Formula; Symmetry; Theory; Remark; E_form [eV per atom]
ordered LaAl0.5Ga0.5O3; R-3; r2SCAN-L; -; -3.21
Sc4InGaN6; C2/m; rev-vdW-DF2; doubtful: it includes the strain energy of another functional's geometry; -1.37
L21 ScPd2In; -; BEEF-vdW; -; -0.80
TaIrCu4; F-43m; PET-OMat-S (machine-learned potential); -; -0.12